the reaction Mo(CH2CHCH2)Cp(CO)2* + O* → Mo(CH2CHCH2)Cp(CO)* + CO2* on Mo(321); optB88-vdW//rev-vdW-DF2 (remark: this method puts whole depositions too far uphill); energy change of the surface reaction, each species adsorbed on its own: 0.45 eV
Si(111):H with one H per top Si, etch step (*Si)GeF3 + F(g) → *Si• + GeF4(g) (F• breaking the last Ge-Si back bond, from the Ge side), simulation cell with a 1.15 nm² cross-section parallel to the surface; RPBE//r2SCAN+rVV10 (remark: not checked against measurements); ΔE_rxn (separated reactants → separated products): -2.45 eV
decomposition of chemisorbed or physisorbed CH3N to surface-bound CH3 and N on Al/Ni-terminated NiAl(110); optB88-vdW//rev-vdW-DF2 (remark: not checked against measurements); energy change of the surface reaction, each species adsorbed on its own: 0.73 eV
model SiOCH: methylated a-SiO2, 2.8 Si-CH3 nm⁻², 1.4 OH nm⁻², reaction O-H* + AlHMe2 → O-AlMe2* + H2 (AlHMe2 = hydridodimethylaluminium), cell footprint 1.45 nm²; HSE06-D3(BJ)//r2SCAN+rVV10 (remark: not checked against measurements; one patch of a glass that a learned potential made; the slab may have a lower form); adsorbed-product state energy with respect to the isolated reactants: -1.98 eV; ΔE_rxn (separated reactants → separated products): -1.87 eV; energy cost of desorbing the volatile by-product: 0.11 eV
the reaction CCHCH(O)CH2CC* → CCCH2CH(O)CC* + H* on W(110); r2SCAN+rVV10//rev-vdW-DF2 (remark: not checked against measurements); energy change of the surface reaction, each species adsorbed on its own: -0.37 eV
reaction Rh(acac)2* → Rh(acac)* + acac* on Al/Rh-terminated RhAl(110), acac: acetylacetonate; rev-vdW-DF2 (remark: this method puts whole depositions too far uphill); energy change of the surface reaction, each species adsorbed on its own: -0.44 eV
the reaction Ir(hfac)* → Ir(CF3C(O)CC(CF3)O)* + H* on Ir(211), hfac: hexafluoroacetylacetonate; RPBE//rev-vdW-DF2 (remark: this method puts whole depositions too far uphill); energy change of the surface reaction, each species adsorbed on its own: -0.29 eV
the reaction BHOC(CH3)(CHC(CH3)(O))* → acac* + BH* on Ni(111), acac: acetylacetonate; RPBE//rev-vdW-DF2 (remark: not checked against measurements); energy change of the surface reaction, each species adsorbed on its own: 0.58 eV